First-principles data

formula, symmetry, system, method, volume per atom [Å3/atom]
Al2PAs, P3m1, -4.5% (11-20) biaxial strain, GFN1-xTB (tight binding), 20.5
InGa2P3, I-4m2, -2.4% uniaxial deformation along [100], DFT-PBEsol, 21.5
Cu3In, Pm-3m, -, DFT-PBEsol, 13.7
tetragonal lithium indium oxide, -, -2% uniaxial deformation along [001], DFT (LDA), 10.4